Calculated properties

## ZrSe$_2$ in P2$_1$/m, no. 11
r²SCAN results
rms displacement at 298 K (Zr, a): 0.092 Å
rms displacement at 298 K (Zr, b): 0.083 Å
rms displacement at 298 K (Zr, c): 0.090 Å
rms displacement at 298 K (Se, a): 0.091 Å
rms displacement at 298 K (Se, b): 0.095 Å
rms displacement at 298 K (Se, c): 0.083 Å

## 12R-Ba4CeMn3O12
r²SCAN+U results
rms displacement at 298 K (O, c): 0.095 Å
rms displacement at 298 K (O, perpendicular to c): 0.093 Å

## Sr$_2$ZnMnO$_2$S$_2$ in P3m1, no. 156
r²SCAN results
rms displacement at 298 K (O, c): 0.095 Å
rms displacement at 298 K (O, perpendicular to c): 0.101 Å
rms displacement at 298 K (S, c): 0.108 Å
rms displacement at 298 K (S, perpendicular to c): 0.092 Å

## Ti$_3$Nb$_2$C$_4$ in C2/m, no. 12
r²SCAN results
rms displacement at 298 K (C, a): 0.060 Å
rms displacement at 298 K (C, b): 0.058 Å
rms displacement at 298 K (C, c): 0.060 Å